Simulation summary

Task: estimate the r2SCAN meta-GGA result for Li-for-Ni substitution in amorphous Ni50Zr50 (average over sites) (remark: a learned potential made the glass).
Answer: Bader charge of Li 0.80 e, Bader volume of Li 3.1 Å³, magnetic moment of Li 0 μB and distance from Li to its nearest atom 2.47 Å